Calculated properties

When Sn5Ge2Si3 in Imm2 ((100) plane strained biaxially by -2.4%, remaining dimensions unchanged) is calculated with WC, the electronic density of states near the Fermi level (within about 0.2 eV) is 0.112 states/eV per atom. When HfCoGe2 in P4/nmm is calculated with vdW-DF2, the electronic density of states near the Fermi level (within about 0.2 eV) is 0.507 states/eV per atom.